{"compound": "Cu3In2GaO6", "space_group": "C2/m", "method": "TPSSh", "calculated energy band gap [eV]": 1.31}
{"compound": "Ga2AlPSb2", "space_group": "P3m1", "system": "+2% biaxial strain in the (10-10) plane", "method": "WC", "calculated energy band gap [eV]": 0.00}